Computed values

Formula, Space group, System, Theory, Remark, Result
amorphous HfO2 with 6.7 OH/nm², -, "reaction O-H* + MoCl5 → O-MoCl4* + HCl at a full inhibitor layer of butanethiol (bound by BuSH + OH* → C4H9S* + H2O; 3.3 per nm²), 1.19 nm² supercell", optB88-vdW//r²SCAN+rVV10, "not checked against measurements; from a constrained structure, not a true saddle; one patch of a glass that a learned potential made; the products lie above the transition state", "saddle-point energy relative to the isolated reactants -0.05 eV; ΔETS, inhibited minus uninhibited surface, each at its best site 1.84 eV"
amorphous 2:1:2 indium-gallium-zinc oxide, -, "O atom (bonded to 3 In and 1 Ga at 1.87 to 2.60 Å), quenched sample no. 2, free of defects", r²SCAN, such values missed their lab check; a learned potential made the glass, ¹⁷O quadrupolar coupling constant C_Q 2.43 MHz; electric field gradient asymmetry parameter 0.60
surface reaction MoCl4(ads) + H(ads) → MoCl3(ads) + HCl(ads) on Mo(110) bearing 5.3 preadsorbed H per nm², -, surface cell area 1.12 nm², r²SCAN+rVV10//rev-vdW-DF2, "the same calculation in rev-vdW-DF2 missed its lab check on clean surfaces' barriers; it may split as it lands; no saddle, and the path may rise further", Ea along the proposed path (from separately adsorbed reactants) 2.69 eV
low-density amorphous InGaZnO4 (5.24 g/cm³), -, "O atom (bonded to 2 Ga and 1 Zn; 3.86 Å from the defect) at an O vacancy (charge +2; the missing O was bonded to 1 In, 1 Ga and 1 Zn; nearest metals In at 2.6 Å, Zn at 2.9 Å and Zn at 3.4 Å)", HSE06 on r²SCAN geometries, such values missed their lab check; a learned potential made the glass; includes a lasting rearrangement of the glass, ¹⁷O quadrupolar coupling constant C_Q 5.44 MHz
amorphous 2:1:1 indium-gallium-zinc oxide, -, "O atom (bonded to 1 In and 2 Ga; 3.80 Å from the defect) at an O vacancy holding one H (charge -1; as H on metal; the missing O was bonded to 1 In, 1 Ga and 1 Zn; nearest metals In at 2.2 Å, In at 2.6 Å, Ga at 3.3 Å, Zn at 3.6 Å and Ga at 3.8 Å)", r²SCAN, "not checked against measurements; a learned potential made the glass; it may ionize in a larger cell; metals trap two of the electrons, and in HSE06 such forms are almost never as stable as charge +1; includes a lasting rearrangement of the glass; without the cell's charged background, about 0.2 eV higher per unit of positive charge; with the core hole its sign may differ", "ΔEB(O 1s, initial state) with respect to the pristine-film O average 0.45 eV; initial-state ΔBE(O 1s) vs. the same atom without the defect -0.14 eV"
lone Ti ad-atom on Ta(110), -, no reaction with the surface, r²SCAN+rVV10, this method missed its lab check, Eb = E_slab + E_atom − E_slab+atom 4.61 eV
the reaction W(CH2)* → W* + CH2* on W(110), -, -, harmonic transition-state theory on r²SCAN+rVV10//rev-vdW-DF2, the same calculation in rev-vdW-DF2 missed its lab check on barriers, log10 of the rate constant of the forward reaction in s⁻¹ at 200 °C 10.6; log10 of the rate constant of the forward reaction in s⁻¹ at 300 °C 11.0; log10 of the rate constant of the forward reaction in s⁻¹ at 400 °C 11.2; base-10 logarithm of the per-site reverse rate constant in s⁻¹ at 300 °C and unit coverages 7.5
CaTiO3 with the perovskite structure, -, "(110) film clamped to the lattice of SrRuO3, space group Pna21, pseudocubic axes a ≤ b", GGA-PBEsol, "the same calculation in r2SCAN+rVV10 missed its lab check; the cell is polar, so this may be a frozen ferroelectric's response; r2SCAN+rVV10 missed a lab check of how strain shifts anatase's soft mode", "frequency of the soft mode polarized along a 107 cm^-1; soft phonon frequency for polarization along b 107 cm^-1; soft-mode frequency along the c axis 94 cm^-1; soft-mode share of the a-axis lattice permittivity 0.43; fractional soft-mode contribution to ε_ion along b 0.43; soft-mode fraction of the ionic dielectric tensor component ε_ion,cc 0.18"
electron-attachment-induced fragmentation of vapor-phase IrHF2 into IrHF⁻ and neutral F, -, -, PBE0-D3(BJ)//ωB97X-D3(BJ), not checked against measurements, minimum energy thermochemically required for the reaction at 0 K 2.22 eV
Co, "P63/mmc, no. 194", "[1-100]-oriented open step edge on the (0001) face, average of the two alternating single-layer steps on the unreconstructed stepped (11-26) surface with 3.7 Å wide terraces", LDA on rescaled PBEsol geometries, such dipoles came out smaller than the few measured ones, step dipole per period along the edge (positive values lower the work function) 0.313 D
"SiO2 (amorphous, dried, strained and exposed Si, free OH: 1.4/nm²)", -, "O atom (bonded to C, and to Si of the surface) of intact adsorbed acetic acid, at a coverage of 0.69/nm²", PBEsol ΔSCF on r²SCAN+rVV10 geometries, "its lab check passed, but had no case like this; one small patch, and a learned potential made the glass; the surface is metastable, as it has a lower form; at best metastable, as a reacted form is lower", "EB(O 1s) (adsorbate-free surface E_vac = 0, calibrated to one experimental line) 540.05 eV; oxygen 1s core-electron binding energy shift (ΔCEBE) from the same level in the substrate 1.88 eV"
amorphous In2O3, -, "O atom (bonded to 4 In; 3.39 Å from the defect) at interstitial H (charge -1; as a hydroxyl; nearest metals In at 2.3 Å, In at 2.6 Å, In at 2.7 Å, In at 2.8 Å and In at 3.0 Å)", r²SCAN, "not checked against measurements; a learned potential made the glass; it may ionize in a larger cell; metals trap two of the electrons, and in HSE06 such forms are almost never as stable as charge +1; includes a lasting rearrangement of the glass; without the cell's charged background, about 0.2 eV higher per unit of positive charge; with the core hole its sign may differ", "ΔEB(O 1s, initial state) with respect to the pristine-film O average 0.34 eV; initial-state ΔBE(O 1s) vs. the same atom without the defect 0.02 eV"
amorphous In-Zn-O with In:Zn = 2:1, -, "O atom (of a hydroxyl; neighbours Zn at 2.02 Å (which has 4 O), Zn at 2.13 Å (5 O), In at 2.24 Å (6 O); H at 0.982 Å; 0.98 Å from the defect) at interstitial H (charge +1; as a hydroxyl; nearest metals Zn at 2.3 Å, In at 2.6 Å, In at 2.6 Å, Zn at 2.6 Å and In at 2.9 Å)", r²SCAN, "not checked against measurements; a learned potential made the glass; without the cell's charged background, about 0.2 eV higher per unit of positive charge; with the core hole its sign may differ", "ΔEB(O 1s, initial state) with respect to the pristine-film O average 0.88 eV; initial-state ΔBE(O 1s) vs. the same atom without the defect 0.97 eV"
surface-hydroxylated m-ZrO2(-111) (4.5 OH_br/nm²), -, "Si atom (in C3H9Si; bonded to 3 C, and to O of the surface) of the adsorbed product of the step O-H* + SiMe3(NMe2) → O-SiMe3* + HNMe2, at a coverage of 0.75/nm²", r²SCAN on r²SCAN+rVV10 geometries, the product may have lower forms, "atoms-in-molecules (AIM) charge on Si in the ground state 2.90 e; Q_Bader of Si (final state, incl. core-hole charge) 2.25 e; core-hole-induced increase in the adsorbate's Bader electron count (overestimates CT) 0.24"
one He atom on free-standing pristine monolayer 1T-HfS2, -, translocation transition state, r²SCAN+rVV10, bonds of the sheet break open, net spin magnetic moment μs 0.00 μ_B
AlSb, "F-43m, no. 216", "Zr_Al at the ISF on the (111) plane, net charge +1 e", HSE06 on r²SCAN geometries (VASP), not checked against measurements; uncertain by about 0.005 eV from the potential step across the fault, "dopant segregation energy at the site closest to the fault plane, taken from the side of the polar fault with the lower dopant energy, negative values meaning segregation is favored -0.090 eV"